Calculated properties

Within DFT (r2SCAN), PbZn4S2Se3 (R3m) is found to have a directionally averaged hole effective mass (harmonic mean) of 0.424 m_e. Within DFT (PBEsol), RbGdIn2I6 (R3) is found to have a directionally averaged hole effective mass (harmonic mean) of 0.643 m_e, a Hill-averaged shear modulus GH of 2.15 GPa, an aggregate Young's modulus Y (VRH) of 6.07 GPa, a C11 of 15.99 GPa, a C12 of 13.60 GPa and a C13 of 9.07 GPa. CuAgV2O6 (R3) was studied in PBEsol+U, where its directionally averaged hole effective mass (harmonic mean) equals 2.046 m_e. Within TM, Cd3Be2S4Te (R3m) is found to have a directionally averaged hole effective mass (harmonic mean) of 0.401 m_e. CaAg2S2 (I4/mmm) was studied in MS1, where its directionally averaged hole effective mass (harmonic mean) equals 0.509 m_e. CsIrTe2 (P63/mmc) was studied in SOGGA11, where its directionally averaged hole effective mass (harmonic mean) equals 0.820 m_e, its Hill-averaged shear modulus GH equals 21.32 GPa, its aggregate Young's modulus Y (VRH) equals 53.35 GPa, its C11 equals 97.75 GPa and its C12 equals 31.07 GPa. Within DFT (r2SCAN), RbKCd2P2 (P-3m1) is found to have a directionally averaged hole effective mass (harmonic mean) of 0.135 m_e. YLu2F3Br6 (C2/m) was studied in rVV10 (remark: doubtful), where its directionally averaged hole effective mass (harmonic mean) equals 1.652 m_e. ZnCN2 (zinc carbodiimide) (R-3m) was studied in TASK (remark: doubtful), where its directionally averaged hole effective mass (harmonic mean) equals 0.872 m_e. GaAl2N2Sb (P2_1) was studied in DFT (r2SCAN), where its directionally averaged hole effective mass (harmonic mean) equals 0.472 m_e, its Hill-averaged shear modulus GH equals 68.10 GPa, its aggregate Young's modulus Y (VRH) equals 173.6 GPa, its Hill-averaged Poisson ratio equals 0.275 and its aggregate compressional wave velocity VP equals 6.578 km/s. Within TASK, Na2YSbSe4 (P2/m) is found to have a directionally averaged hole effective mass (harmonic mean) of 0.490 m_e. Within PBEsol+U, YVSe4 (I4_1/a) is found to have a directionally averaged hole effective mass (harmonic mean) of 0.996 m_e. Within DFT (PBEsol), LiAgHgSiSe3Te (P1) is found to have a directionally averaged hole effective mass (harmonic mean) of 0.764 m_e, a Hill-averaged shear modulus GH of 14.49 GPa, an aggregate Young's modulus Y (VRH) of 38.76 GPa, a maximum zone-centre phonon frequency ω_max of the modelled cell of 410.1 1/cm, an excess enthalpy over a mechanical mixture of Cm Ag2HgSiSe3Te and Cm Li2HgSiSe3Te of -2.844 meV per atom and a Hill-averaged Poisson ratio of 0.337. CsIrO2 (R-3m) was studied in DFT (r2SCAN) (remark: doubtful), where its directionally averaged hole effective mass (harmonic mean) equals 1.357 m_e. Within r²SCAN+rVV10, CaAgSeCl (R-3m) is found to have a directionally averaged hole effective mass (harmonic mean) of 0.788 m_e. Ra2YSbO6 (Fm-3m) was studied in BEEF-vdW (remark: doubtful), where its directionally averaged hole effective mass (harmonic mean) equals 1.571 m_e. SrMgAlNbO6 (F-43m) was studied in DFT (r2SCAN) (remark: doubtful), where its directionally averaged hole effective mass (harmonic mean) equals 1.262 m_e. Within DFT (PBEsol), LiYRhAs (F-43m) is found to have a directionally averaged hole effective mass (harmonic mean) of 0.278 m_e, a Hill-averaged shear modulus GH of 40.48 GPa, an aggregate Young's modulus Y (VRH) of 108.3 GPa, a C11 of 151.3 GPa and a C12 of 90.84 GPa. AsTeBr (P63mc) was studied in rMS-RPBEl, where its directionally averaged hole effective mass (harmonic mean) equals 0.584 m_e. Ba2LuAsO6 (Fm-3m) was studied in DFT (r2SCAN) (remark: doubtful), where its directionally averaged hole effective mass (harmonic mean) equals 1.720 m_e. Within r²SCAN+D3(BJ)-ATM, KGaGeSeS3 (P1) is found to have a directionally averaged hole effective mass (harmonic mean) of 1.126 m_e. Cd2Zn3Se2Te3 (R3m) was studied in PBEsol+U (remark: doubtful: the gap is so narrow that the bands may be inverted), where its directionally averaged hole effective mass (harmonic mean) equals 0.196 m_e. CaBiO2Cl (Cmcm) was studied in DFT (r2SCAN), where its directionally averaged hole effective mass (harmonic mean) equals 2.337 m_e. Within DFT (r2SCAN), Li4RaSb2 (R-3m) is found to have a directionally averaged hole effective mass (harmonic mean) of 0.367 m_e. Within r²SCAN+D3(BJ), ordered AlTe0.25S0.75 (Cm) (remark: doubtful) is found to have a directionally averaged hole effective mass (harmonic mean) of 0.626 m_e. LaMoN3 (Cmcm) was studied in r²SCAN+SOC (remark: doubtful), where its directionally averaged hole effective mass (harmonic mean) equals 1.310 m_e. Within DFT (r2SCAN), CsKRb2Mg4Bi4 (I4mm) is found to have a directionally averaged hole effective mass (harmonic mean) of 0.458 m_e. AuNO2F6 (P2/m) was studied in r²SCAN+D3(BJ) (remark: doubtful), where its directionally averaged hole effective mass (harmonic mean) equals 3.995 m_e. Within WC, MgGeAs2O8 (C2/m) (remark: doubtful) is found to have a directionally averaged hole effective mass (harmonic mean) of 1.985 m_e. Within DFT (PBEsol), LiScAuGa (F-43m) is found to have a directionally averaged hole effective mass (harmonic mean) of 0.381 m_e, a Hill-averaged shear modulus GH of 53.48 GPa, an aggregate Young's modulus Y (VRH) of 136.1 GPa, a C11 of 134.3 GPa and a C12 of 82.28 GPa. Within DFT (LDA), Cu2InGaO4 (C2/m) (remark: doubtful) is found to have a directionally averaged hole effective mass (harmonic mean) of 2.374 m_e. Within DFT (PBEsol), CdTiTeO6 (P312) (remark: doubtful) is found to have a directionally averaged hole effective mass (harmonic mean) of 1.947 m_e.